DFT results

Calculations on the reaction Hf(NMe2)4 → Hf(NMe2)3* + NMe2* (Hf(NMe2)4 = tetrakis(dimethylamido)hafnium) at a full inhibitor layer of butanoic acid (bound by nPrCOOH → C4H7O2* + ½ H2; 6.1 per nm²), less one molecule per cell, on bare copper(111) (surface cell area 1.48 nm²) with optB88-vdW//r2SCAN+rVV10 (remark: not checked against measurements; a higher saddle may lie on the way; a surface atom is drawn up, over an unknown barrier; an unconfirmed saddle; the inhibitors move aside, over an unknown barrier) yield a saddle-point energy relative to the isolated reactants of 2.00 eV and an activation barrier from the adsorbed state of 2.81 eV.

With transition-state theory on r2SCAN+rVV10, we obtain for the reaction C6H6N* + H2O → aniline + OH* at a full inhibitor layer of aniline (bound by aniline → C6H6N* + H*; 4.5 per nm²) on bare TiSi2(001) in the C54 phase (cell footprint 1.57 nm², gas pressure set to 10 Pa) (remark: this method missed its lab check on layers' densities and losses; a higher saddle may lie on the way; a lower path may exist; the loss may only thin the layer; the saddle may be that of another motion; the slab has a lower form) a log10 of the site-normalized net reaction rate in s⁻¹ at 150 °C, with competing channels neglected of -3.0, a log10 of the site-normalized net reaction rate in s⁻¹ at 250 °C, with competing channels neglected of -1.3, a log10 of the site-normalized net reaction rate in s⁻¹ at 350 °C, with competing channels neglected of -0.3 and a log10 of the site-normalized net reaction rate in s⁻¹ at 450 °C, with competing channels neglected of 0.1.